DFT results

## an As dangling bond (backed by one As, one Ga and one In) with added O near the interface of Al2O3 on As-terminated In0.5Ga0.5As(001), 0.9 Å into the In0.5Ga0.5As from interface 1, the upper As-terminated (001) face of In0.5Ga0.5As against Al2O3
HSE06 results
remark: one site in one model; a lower structure may be missing; the passivant also bonds to other atoms; the passivant doesn't stay bonded at the defect; the defect moves or rebonds away from this site; this method missed its lab check
ε(-1/-3) − E_VBM, In0.5Ga0.5As: 0.43 eV